Computed values

NbAs [I41md], free-standing 0.69 nm thick (100) film, 4 atomic layers, with 2.4 N atoms/nm² adsorbed in an ordered layer on the top face by r2SCAN meta-GGA (remark: not checked against measurements; magnetic here, unlike the bulk, perhaps spuriously; for the clean film: not relaxed again in its lowest spin state) → adsorption energy per N atom relative to ½ N2 (negative = bound, no ZPE) -2.88 eV